When In1 Se1 [Pnnm, No. 58] is calculated with the study of doping limits (r2SCAN+rVV10, against HSE06's band edges), the p-type doping limit above the valence-band top is -0.15 eV and the n-type doping limit below the conduction-band bottom is -0.53 eV. When Al1 Cu3 O6 Sc2 [R-3c, No. 167] is calculated with the study of doping limits (r2SCAN, against HSE06's band edges), the p-type doping limit above the valence-band top is -0.89 eV and the n-type doping limit below the conduction-band bottom is 2.21 eV. We ran the study of doping limits (r2SCAN, against HSE06's band edges) on B2 O6 Pb1 Ti1 [R-3, No. 148] and found that its p-type doping limit above the valence-band top is 0.96 eV. We ran the study of doping limits (r2SCAN+rVV10, against HSE06's band edges) on Ca2TeSe [R-3m] and found that its p-type doping limit above the valence-band top is -0.63 eV, its n-type doping limit below the conduction-band bottom is -1.18 eV and its higher doping limit is -0.63 eV. We ran the study of doping limits (r2SCAN, against HSE06's band edges) on Cd2 Se2 Te1 Zn1 [P3m1, No. 156] and found that its p-type doping limit above the valence-band top is -0.52 eV and its n-type doping limit below the conduction-band bottom is -0.49 eV. When Cd2 N3 Ta1 [Cmc21, No. 36] is calculated with the study of doping limits (r2SCAN, against HSE06's band edges), the p-type doping limit above the valence-band top is 1.32 eV, the n-type doping limit below the conduction-band bottom is -0.77 eV and the lower doping limit is -0.77 eV. When K2 Ni1 P2 [Cmcm, No. 63] is calculated with the study of doping limits (r2SCAN, against HSE06's band edges), the p-type doping limit above the valence-band top is -0.71 eV and the n-type doping limit below the conduction-band bottom is -0.06 eV. When C2 K2 Pt1 [P-3m1, No. 164] is calculated with the study of doping limits (r2SCAN, against HSE06's band edges), the p-type doping limit above the valence-band top is 0.50 eV and the n-type doping limit below the conduction-band bottom is -1.06 eV.